Simulation summary

With GGA-PBEsol, we obtain for YGaO₃ (R32, rhombohedral) an arithmetic mean of the Voigt and Reuss shear moduli of 64.28 GPa, a modulus of elasticity (Hill average) of 171.6 GPa, a c11 of 290.5 GPa, a c12 of 149.0 GPa and a c13 of 122.6 GPa.
With vdW-DF-cx, we obtain for V₂PdCu (P4/mmm, tetragonal) a density of electronic states g(E) within roughly 0.2 eV on either side of the Fermi level of 1.054 states/eV per atom and a mean Fermi velocity ⟨vF⟩ of 3.217 10⁵ m/s.
With EV93, we obtain for SbInF6 (R-3) a mean clamped-ion dielectric constant of 2.687, a static refractive index n(0) averaged over directions of 1.639 and a birefringence n∥ − n⊥ relative to the optic axis of 0.036.
With r2SCAN+D3(BJ)-ATM, we obtain for Cd₃Zn₃S₂Se₄ (P3m1, trigonal) (ε_[1-100] = -0.8%, uniaxial) a calculated band-gap energy of 1.27 eV.
Calculations on YScSe₂ (R-3m, rhombohedral) with PBEsol+SOC yield a calculated band-gap energy of 0.00 eV.
Calculations on Al₆PAs₅ (P3m1, trigonal) with GGA-PBEsol yield a cell volume per atom of 22.4 A^3/atom.
Calculations on InGaTe₃ (Cmc2₁, orthorhombic) (ε_[100] = +4.5%, uniaxial) with DFT-LDA (remark: without LO-TO splitting) yield an ω_max(Γ) of 230 cm⁻¹.
With PET-OMAD-S+D3(BJ) (machine-learned potential), we obtain for GaAlTeS (P3m1, trigonal) (-0.8% biaxial strain parallel to (0001)) a ΔE vs. the undeformed cell of 0.941 meV/atom and a half-trace of the in-plane stress tensor (compression negative) of -0.817 GPa.